First-principles data

Task: estimate the r²SCAN+rVV10 on r²SCAN geometries result for one impact of a neutral 25 eV He atom on bare W(100) (incident along the normal, on a line that passes 0.46 Å from W at the top and 1.80 Å from W 1.5 Å below the top, slab at 0 K, at the moment of the greatest force on the projectile) (remark: not checked against measurements; one trajectory, not a mean).
Answer: potential energy relative to the slab at rest and the projectile at infinity 20.45 eV

Q: What does PBEsol on r²SCAN geometries give for one impact of a neutral 50 eV Ar atom on clean Si(100) surface with the p(2×2) buckled-dimer reconstruction (perpendicular incidence, nominal impact point 0.1 Å from the topmost Si, incidence axis 0.10 Å from Si in the top layer and 1.82 Å from Si 1.4 Å below that layer, T$_{s}$ = 0 K, evaluated at the projectile's force maximum) (remark: not checked against measurements; one trajectory, not a mean)?
A: The potential energy relative to the slab at rest and the projectile at infinity is 19.45 eV.

Task: estimate the r²SCAN+rVV10 on r²SCAN geometries result for one impact of a neutral 14.3 eV Xe atom on bare Pt(111) (incident at 45° from the normal, on a line that passes 0.92 Å from Pt at the top and 1.05 Å from Pt at the top, slab at 0 K, at the moment of the greatest force on the projectile) (remark: not checked against measurements; one trajectory, not a mean).
Answer: potential energy relative to the slab at rest and the projectile at infinity 6.47 eV

Q: What does RPBE on r²SCAN geometries give for one impact of a neutral 25 eV Ar atom on a-SiO$_{2}$ (free OH areal density 1.4 nm⁻²) (incident along the normal, on a line that passes 1.52 Å from O 3.6 Å below the top and 1.12 Å from O 6.3 Å below the top, slab at 0 K, at the moment of the greatest force on the projectile) (remark: not checked against measurements; one trajectory, not a mean; a learned potential made the glass)?
A: The potential energy relative to the slab at rest and the projectile at infinity is 15.78 eV.

Task: estimate the RPBE on r²SCAN geometries result for one impact of a neutral 42 eV Ar atom on graphite(0001) (incident along the normal, on a line that passes 0.08 Å from C at the top and 1.36 Å from C at the top, slab at 0 K, at the moment of the greatest force on the projectile) (remark: not checked against measurements; one trajectory, not a mean).
Answer: potential energy relative to the slab at rest and the projectile at infinity 20.57 eV